(N2H6)(H2PO4)2 (P21/c); r²SCAN+rVV10; mean Bader charge (N): -0.83 e; mean Bader charge (H): 0.60 e; mean Bader charge (P): 3.87 e; mean Bader charge (O): -1.50 e
Ni₁₆Mn₃Cr₃Si₇ (R3m); r2SCAN meta-GGA; mean Bader charge (Cr): 0.83 e; mean Bader charge (Mn): 0.81 e; mean Bader charge (Ni): -0.48 e; mean Bader charge (Si): 0.40 e
CrCoLa₂O₆ (P2₁/c); r²SCAN+U; mean Bader charge (La): 2.15 e; mean Bader charge (Co): 1.56 e; mean Bader charge (Cr): 1.85 e; mean Bader charge (O): -1.28 e
C15 Ni₂Gd; r2SCAN meta-GGA; mean Bader charge (Gd): 1.28 e; mean Bader charge (Ni): -0.64 e
C₁₅H₁₀Br₂ClHgN₃O (P1̄); r²SCAN+rVV10; mean Bader charge (Cl): -0.26 e
Cs3MnO3 (P-1); r²SCAN+U; mean Bader charge (Cs): 0.80 e; mean Bader charge (Mn): 1.61 e; mean Bader charge (O): -1.33 e
AuAg₃Ba₄ (Pm); r2SCAN meta-GGA; mean Bader charge (Ba): 1.12 e; mean Bader charge (Ag): -1.04 e; mean Bader charge (Au): -1.34 e
In2SnSe4 (C2/m); r²SCAN+rVV10; mean Bader charge (In): 1.22 e; mean Bader charge (Sn): 1.00 e; mean Bader charge (Se): -0.86 e
CaSn5Br12 (C2/m); r²SCAN+rVV10; mean Bader charge (Ca): 1.55 e; mean Bader charge (Sn): 1.18 e; mean Bader charge (Br): -0.62 e
Ir₂Rh₅Mn (I4/mmm); r2SCAN meta-GGA; mean Bader charge (Mn): 0.89 e; mean Bader charge (Rh): -0.15 e; mean Bader charge (Ir): -0.08 e
AuPd₃Fe (C2/c); r2SCAN meta-GGA; mean Bader charge (Fe): 0.87 e; mean Bader charge (Pd): -0.17 e; mean Bader charge (Au): -0.35 e
NaCaCoF6 (C2); r²SCAN+U; mean Bader charge (Na): 0.91 e; mean Bader charge (Ca): 1.71 e; mean Bader charge (Co): 2.00 e; mean Bader charge (F): -0.77 e
Hf4Ru7Si6 (Im-3m); r2SCAN meta-GGA; mean Bader charge (Hf): 1.81 e; mean Bader charge (Ru): -0.85 e; mean Bader charge (Si): -0.22 e
Ti2Rh5GaB2 (P4/mbm); r2SCAN meta-GGA; mean Bader charge (Ti): 1.54 e; mean Bader charge (Rh): -0.67 e; mean Bader charge (Ga): 0.48 e; mean Bader charge (B): -0.09 e
C₁₂H₂₂CoO₆ (P1̄); r²SCAN+rVV10; mean Bader charge (Co): 1.47 e; mean Bader charge (H): 0.09 e; mean Bader charge (C): 0.32 e; mean Bader charge (O): -1.22 e
Y2Rh6Si (Fm-3m); r2SCAN meta-GGA; mean Bader charge (Y): 1.75 e; mean Bader charge (Rh): -0.82 e; mean Bader charge (Si): 1.41 e